Compound & Symmetry & Case & Functional & Lowest optical phonon frequency at Γ (imaginary shown as negative) [1/cm] \\
\hline
cobalt digermanide & Cmce & (100) biaxial strain, ε = +1.5% & DFT (r2SCAN) & 114.0 \\
Ca$_{2}$BaI$_{6}$ & R$\bar{3}$m & lattice parameters set to BaPb$_{2}$I$_{6}$ values & r2SCAN+rVV10 & 13.43 \\
elpasolite-type AlNaCs$_{2}$F$_{6}$ & - & (001) biaxial strain, ε = +2% & DFT (r2SCAN) & 82.74 \\
Ta3W2Mo & P2/m & - & DFT (PBEsol) & 99.47 \\
Ga$_{7}$PAs$_{6}$ & I$\bar{4}$m2 & - & DFT (r2SCAN) & 51.21 \\
BeK$_{2}$Rb$_{2}$AsP & R3m & under uniaxial strain of -2% in the [11$\bar{2}$0] direction & DFT (PBEsol) & 39.20 \\
ZnMg$_{5}$Te$_{6}$ & P$\bar{3}$1m & under uniaxial strain of -1% in the [0001] direction & DFT (PBEsol) & 46.65 \\
InGa2AlAs4 & Pmm2 & - & hybrid DFT (HSE06) & 58.03 \\